DFT results

rev-vdW-DF2 with spin-orbit coupling predicts that a 5-layer stack of BN in Ab Bc Ca Ac Cb stacking (sites lettered from the bottom, anions in capitals) (remark: not checked against measurements) has a conduction band minimum at M relative to the top vacuum level of -1.657 eV, a layer-resolved CBM weight (layer 1, numbered bottom to top) of 2 %, a layer-resolved CBM weight (layer 2, numbered bottom to top) of 13 %, a layer-resolved CBM weight (layer 3, numbered bottom to top) of 35 %, a layer-resolved CBM weight (layer 4, numbered bottom to top) of 36 % and a layer-resolved CBM weight (layer 5, numbered bottom to top) of 13 %.
RPBE//r2SCAN+rVV10 gives the reaction Al(HCOO)2* + F* + HCOOH(g) → Al(HCOO)3* + HF(g) at a top Al atom (originally bonded to 5 F) on amorphous AlF3 (1.39 nm² cell) (remark: not checked against measurements; a state may be metastable; one site of one small amorphous model) a reaction energy of the ligand uptake step of 0.62 eV.
r2SCAN+rVV10 gives Mg/Zr co-doped rocksalt GaN with 8.33% Mg and 8.33% Zr on the cation sites (relaxed lattice parameters and positions (zero stress), one Ga40Mg4Zr4N48 SQS, no configurational averaging) an average AIM (Bader) charge of Ga of 1.74 e, an average AIM (Bader) charge of Zr of 2.39 e, an average AIM (Bader) charge of Mg of 1.72 e and an average AIM (Bader) charge of N of -1.79 e.
rev-vdW-DF2 gives Ti(C6H6)2 adsorbed on Si-terminated C54-TiSi2(111) (remark: this method missed its lab check) an adsorbate binding energy (negative = attractive) of -1.06 eV and a formation energy with Ti(s), CH4(g) and H2(g) as reference states of 11.55 eV.